reaction Rh(CH2CHCHCH2)(Cp)* → Rh(cyclo[CCHCHCHCH])(CH2CHCHCH2)* + H* on Rh(111) precovered with 1.9 (Cp) per nm², A = 1.57 nm² by harmonic transition-state theory on r²SCAN+rVV10//rev-vdW-DF2 (remark: the same calculation in rev-vdW-DF2 missed its lab check on clean surfaces' barriers; the slab's lower magnetic state isn't used; may be too fast, as any rise to the separated fragments isn't counted) -> log10 of the reaction probability per collision from the gas (300 °C, if the layer doesn't block it) 0.0
the reaction H2* → 2 H* on Ru(0001) precovered with 0.6 cymene per nm², 1.59 nm² cell, cymene: p-cymene by harmonic transition-state theory on rev-vdW-DF2 (remark: this method missed its lab check on clean surfaces' barriers; any barrier to entering the layer is left out) -> log10 of the reaction probability per collision from the gas (300 °C, if the layer doesn't block it) 0.0